Computed values

- α-aluminium oxide [R-3c], Ta interstitial defect (Ta_{i}), spin state with total moment 2 μB for defect charge -1 and 1 μB for defect charge -2, metastable form of the defect at charge -1: DFT (r2SCAN) (remark: one charge is never the lowest (negative U); such values missed their lab check) E_rel (q = -1, from the q = -2 geometry) 1.17 eV, Huang–Rhys factor in charge state -1, starting from the geometry of charge state -2 22, effective phonon energy ħΩ in charge state -1, along the -1/-2 configuration coordinate 43 meV, E_rel (q = -2, from the q = -1 geometry) 1.15 eV, Huang–Rhys factor in charge state -2, starting from the geometry of charge state -1 22, effective phonon energy ħΩ in charge state -2, along the -1/-2 configuration coordinate 42 meV
- bare tetragonal SrTiO3(001), SrO-ended, ordered monolayer of the amine C18H39N (R-NH2 → RNH2*, R = octadecyl), areal density 4.95 nm⁻², 3-molecule supercell: optB88-vdW on rev-vdW-DF2 geometries (remark: this kind of calculation missed its lab check; such changes were mostly too negative) Φ_coated − Φ_uncoated (step in E_vac at zero band bending) -0.52 eV
- V_O defect in amorphous In-Ga-Zn oxide, In/Ga/Zn = 4/2/3: HISS (remark: a learned potential made the glass; not checked against measurements) σ_Em,LR over samples, from the deepest site, q = +2 0.23 eV
- F-43m InSb host with tellurium incorporated at 3.12% of the antimony lattice positions (4.5×10²⁰ cm⁻³), periodic impurity array (q = 0), undoped r2SCAN+rVV10 latt. params., w/o SOC: HSE06 on r2SCAN geometries (remark: not checked against measurements; the sampled k-points may miss some valleys) Fermi energy E_F above the conduction-band minimum (CBM) 0.983 eV
- the gas-phase ion-pair formation e⁻ + Co(tBu-dad)2 → Co(tBu-dad)⁺ + tBu-dad⁻ + e⁻, tBu-dad: 1,4-di-tert-butyl-1,4-diazabutadiene: PBE0-D3(BJ)//ωB97X-D3(BJ) (remark: not checked against measurements) thermochemical threshold at 0 K 8.48 eV
- bare In0.5Ga0.5As(110) surface, C atom (bonded to 3 H and N; one of 2 alike) of intact adsorbed SiMe3(NMe2), adsorption density 0.69 nm⁻²: r2SCAN ΔSCF on r2SCAN+rVV10 geometries (remark: its lab check passed, but had no case like this; the alloy is an ordered stand-in) BE(C 1s) relative to E_vac of the surface prior to adsorption (single-line experimental calibration) 290.55 eV
- bare, distorted (100) surface of cubic TaN, C atom (bonded to O and 2 C, and to Ta of the surface) of intact adsorbed acetone, adsorption density 0.65 nm⁻²: PBEsol ΔSCF on r2SCAN+rVV10 geometries (remark: its lab check passed, but had no case like this; the thin slab distorts; the surface is metastable, as it has a lower form; the slab is probably too thin, so it may be 0.4 eV off) C 1s core-level binding energy (CLBE, Fermi-level reference, aligned to one measured peak) 285.11 eV
- nickel germanide (NiGe) [Pnma], MnP prototype, b < a < c setting, [010] tensile loading, other stresses relaxed to zero: DFT-PBEsol (remark: the same calculation in r2SCAN missed its lab check) ideal strength in tension (first peak of the true stress vs. strain curve) 13.6 GPa
- gaseous InH2(NMe3), name: dihydrido(trimethylamine)indium: G0W0@ωB97X-D3(BJ)//ωB97X-D3(BJ) (remark: not checked against measurements) binding energy of occupied level 1, counted from the highest, with levels of like energy grouped 6.5 eV, binding energy of occupied level 2, counted from the highest, with levels of like energy grouped 9.3 eV, binding energy of occupied level 3, counted from the highest, with levels of like energy grouped 9.8 eV, binding energy of occupied level 4, counted from the highest, with levels of like energy grouped 10.1 eV, binding energy of occupied level 5, counted from the highest, with levels of like energy grouped 12.6 eV, binding energy of occupied level 6, counted from the highest, with levels of like energy grouped 13.1 eV
- (111) face of bare iridium, ordered monolayer of the phosphonic acid C12H11O3P (R-PO(OH)2 → RPO3H* + ½ H2, R = biphenyl-4-yl), areal density 3.93 nm⁻², 2-molecule supercell: optB88-vdW on rev-vdW-DF2 geometries (remark: not checked against measurements; a thicker slab probably binds a little more strongly) energy change per molecule on reaction of the gas with the uncoated surface (negative if energy is released) -2.45 eV
- the gas-phase ion-pair formation e⁻ + ScCl2(OtBu) → ScCl2⁻ + OtBu⁺ (rearranged) + e⁻: PBE0-D3(BJ)//ωB97X-D3(BJ) (remark: not checked against measurements) thermochemical threshold at 0 K 9.53 eV
- amorphous In-Ga oxide (In:Ga = 2:1), H atom (of a hydroxyl; nearest O at 0.981 and 1.77 Å; its O has Ga at 1.90 Å (which has 5 O), In at 2.19 Å (5 O)) at interstitial H (charge -1; as a hydroxyl; nearest metals Ga at 2.3 Å, Ga at 2.4 Å, In at 2.6 Å, In at 2.8 Å and Ga at 3.0 Å): LAK on r2SCAN geometries (remark: such values missed their lab check, which had only other elements; a learned potential made the glass; it may ionize in a larger cell; metals trap two of the electrons, and in HSE06 such forms are almost never as stable as charge +1; includes a lasting rearrangement of the glass) quadrupolar coupling C_Q(²H) 0.238 MHz, asymmetry parameter of the nuclear quadrupole interaction 0.09